Compound & Symmetry & Method & Remark & Bulk modulus B [GPa] \\
\hline
trigonal Ba1 Ge1 H1 In1 & P3m1, trigonal & PET-OMAD-S (machine-learned potential) & - & 39 \\
triclinic ordered Hf$_{0.25}$Zr$_{0.75}$O$_2$ & P1, triclinic & MACE-MPA-0 (machine-learned potential) & - & 191 \\
monoclinic As1 C2 In3 Zr6 & Cm, monoclinic & MACE-MPA-0 (machine-learned potential) & - & 107 \\
orthorhombic Al4 Mg4 Mn3 Ru1 & Immm, orthorhombic & DFT (r2SCAN) & doubtful & 63 \\
trigonal Pd1 Pt3 Si2 Y2 & P3m1, trigonal & PET-OMAD-S (machine-learned potential) & - & 137 \\
trigonal Ba1 Cd1 O2 & P3$_1$21, trigonal & PET-OMat-S (machine-learned potential) & - & 68 \\
monoclinic At4 La1 Se3 Te1 Y3 & Cm, monoclinic & rVV10 & doubtful: it relaxed to a cell whose proportions differ from the given one's by over 8% & 25 \\
Ta2NbMoS8 & Pmm2 & rVV10 & - & 54 \\